trigonal CaAg2Rb3F9 (P-3m1)
functional: r²SCAN
energy above the ground-state hull: 27 meV/atom
cohesive energy per atom: 3.79 eV atom⁻¹
mass per unit volume: 4.46 g/cm3

rhombohedral Sc8O3N5 (R-3m)
functional: r²SCAN
plasma frequency: 5.46 eV
Fermi velocity vF (rms): 7.67 ×10⁵ m/s
ρ·λ: 12.8 ×10⁻¹⁶ Ω m²
minimum plasma frequency: 5.30 eV
maximum Drude plasma frequency: 5.54 eV
ρ0λ along the best axis: 12.6 ×10⁻¹⁶ Ω m²

monoclinic Zn2Au4Mg3 (C2/m)
functional: r²SCAN
ρλ product along the least favorable axis: 12.6 ×10⁻¹⁶ Ω m²

tetragonal Zn4PdCa2Si3 (P-4m2)
functional: r²SCAN
formation energy per atom: -0.41 eV atom⁻¹

Ca5Cu2Sn5 (Immm)
functional: r²SCAN
remark: metallic, and in good metals electrons carry most of the heat
B/G ratio: 1.68
longitudinal sound velocity: 4.22 km s⁻¹
shear-wave speed cs: 2.43 km s⁻¹
Debye-averaged speed of sound: 2.69 km s⁻¹
Debye temperature (ΘD): 272 K
κ_min: 0.58 W/(m K)

monoclinic C10H16N2S2 (C2/c)
functional: r²SCAN+rVV10
electric field gradient Vzz at N: -6.12 ×10²¹ V/m²
N quadrupolar asymmetry parameter ηQ: 0.03
modulus of the nitrogen nuclear quadrupole coupling e²Qq/h: 3.03 MHz
highest ν_NQR(N): 2.29 MHz
electric field gradient Vzz at S: 18.5 ×10²¹ V/m²
S quadrupolar asymmetry parameter ηQ: 0.95

monoclinic Ni4Ti3Zr2 (P21/c)
functional: r²SCAN
electric field gradient Vzz at Zr: -2.16 ×10²¹ V/m²
Zr quadrupolar asymmetry parameter ηQ: 0.51
modulus of the zirconium nuclear quadrupole coupling e²Qq/h: 9.17 MHz
highest ν_NQR(Zr): 2.63 MHz

monoclinic PaAgK2Se4 (P2/m)
functional: r²SCAN+rVV10
formation energy per atom: -1.28 eV atom⁻¹